The (100) face of B31 nickel monosilicide (5.2-Å-thick slab) was studied in PBE, where its surface energy equals 2.07 J/m².
The (112̄0) face of LaBiS₃ in #156 (9.2-Å-thick slab) was studied in LAK (remark: doubtful: it includes the strain energy of another functional's geometry), where its surface energy equals 0.29 J/m².
The (112̄0) face of copper indium oxide (CuInO₂) in #160 (5.2-Å-thick slab) was studied in PET-OMAD-S (machine-learned potential), where its surface energy equals 0.80 J/m².
The (112̄0) face of In₅P₄Sb in #160 (4.2-Å-thick slab) was studied in PBEsol, where its surface energy equals 0.47 J/m².
Within PBEsol, the (110) surface of PtAl in P4/mmm (13.5 Å film) is found to have a surface energy of 1.03 J/m².
The (010) face of orthorhombic nickel monogermanide in #62 (7.0-Å-thick slab) was studied in LDA (remark: doubtful: it includes the strain energy of another functional's geometry), where its surface energy equals 1.82 J/m².
The (100) face of CuAl₆ in #12 (16.8-Å-thick slab) was studied in PBE (remark: doubtful: it includes the strain energy of another functional's geometry), where its surface energy equals 0.94 J/m².
The (110) face of cubic aluminium nitride in #216 (10.9-Å-thick slab) was studied in LDA (remark: doubtful: it includes the strain energy of another functional's geometry), where its surface energy equals 2.62 J/m².
The (010) face of tin(II) sulfide (SnS) in #62 (4.0-Å-thick slab) was studied in PBEsol, where its surface energy equals 0.34 J/m².
The (111) face of Cu3Au-type PtNi₃ (10.6-Å-thick slab) was studied in PBE, where its surface energy equals 1.78 J/m².
The (110) face of Ge₂N₂O in #36 (9.8-Å-thick slab) was studied in PET-OMat-S (machine-learned potential), where its surface energy equals 1.31 J/m².
The (010) face of BaCa₂F₆ in #71 (5.8-Å-thick slab) was studied in PBE+D3 (remark: doubtful: it includes the strain energy of another functional's geometry), where its surface energy equals 0.87 J/m².
Within PBEsol, the (10-10) surface of w-BN in P63mc (8.8 Å film) is found to have a surface energy of 2.29 J/m².
The (010) face of MoGeSi in #43 (11.0-Å-thick slab) was studied in r²SCAN+rVV10 (remark: doubtful: it includes the strain energy of another functional's geometry), where its surface energy equals 1.77 J/m².
Within PBEsol, the (112̄0) face of Hg₅S₃Se₂ in #160 (6.4-Å-thick slab) is found to have a surface energy of 0.22 J/m².
Within PET-OMAD-S (machine-learned potential), the (112̄0) face of NaLiCl₂ in #166 (7.5-Å-thick slab) is found to have a surface energy of 0.30 J/m².
Experimentally, Ni (Fm-3m) has a mean surface energy of 2.28 J/m². The (111) surface of Ni in Fm-3m (4.0 Å film) was studied in WC (remark: doubtful: it includes the strain energy of another functional's geometry), where its surface energy equals 2.26 J/m².
The (110) face of D03 TaW₃ (9.0-Å-thick slab) was studied in PBEsol, where its surface energy equals 3.43 J/m².
Within PET-OMat-S (machine-learned potential), the (001) face of Fe₃Co₂ in #139 (14.1-Å-thick slab) is found to have a surface energy of 2.69 J/m².
The (110) surface of Si2CGe in I-42d (8.8 Å film) was studied in r2SCAN, where its surface energy equals 1.65 J/m².
The (100) face of In₂AlSb₃ in #119 (4.5-Å-thick slab) was studied in PET-OMat-S (machine-learned potential), where its surface energy equals 0.34 J/m².
As measured, Mo (bcc, Im-3m) has a mean surface energy of 2.2 J/m². Within MACE-MPA-0 (machine-learned potential), the (001) face of body-centered cubic molybdenum (7.9-Å-thick slab) is found to have a surface energy of 3.25 J/m².
The (101̄0) face of mercuric sulfide (HgS) in #186 (10.8-Å-thick slab) was studied in LDA (remark: doubtful: it includes the strain energy of another functional's geometry), where its surface energy equals 0.55 J/m².
In experiments on K (bcc, Im-3m), the mean surface energy is 0.149 J/m². Within PBE+D2, the (111) face of bcc potassium metal (16.8-Å-thick slab) (remark: doubtful: it includes the strain energy of another functional's geometry) is found to have a surface energy of 0.15 J/m².
The (112̄0) face of TiTa₂NbC₄ in #160 (4.7-Å-thick slab) was studied in PET-OMAD-S (machine-learned potential), where its surface energy equals 3.72 J/m².
The (0001) surface of beta-Sn3N4 in P63/m (6.9 Å film) was studied in PBEsol, where its surface energy equals 1.38 J/m².
Within WC, the (112̄0) face of Zn₅Se₂Te₃ in #160 (4.3-Å-thick slab) (remark: doubtful: it includes the strain energy of another functional's geometry) is found to have a surface energy of 0.34 J/m².
Within vdW-DF2, the (110) surface of B2 NiMn in Pm-3m (6.1 Å film) (remark: doubtful: it includes the strain energy of another functional's geometry) is found to have a surface energy of 1.59 J/m².
Experimentally, Au (Fm-3m) has a mean surface energy of 1.35 J/m² (solid-vapor). The (111) surface of Au in Fm-3m (4.7 Å film) was studied in PBEsol, where its surface energy equals 1.00 J/m².
The (010) face of Sn₂Si₃C₂Ge₃ in #8 (7.5-Å-thick slab) was studied in LDA (remark: doubtful: it includes the strain energy of another functional's geometry), where its surface energy equals 1.08 J/m².
The (010) face of PdAuSn₈ in #21 (5.9-Å-thick slab) was studied in PBE, where its surface energy equals 0.26 J/m².
The (001) face of tin(IV) selenide (SnSe₂) in #227 (8.3-Å-thick slab) was studied in PET-OMAD-S (machine-learned potential), where its surface energy equals 0.30 J/m².